- 2H-WSSe, 2D form, 4 layers: r²SCAN+D3(BJ) cleavage energy E_cl 0.56 J/m^2
- tetragonal FeS in #129, 2D form, 1 layer: PBE+D3(BJ) cleavage energy E_cl 0.49 J/m^2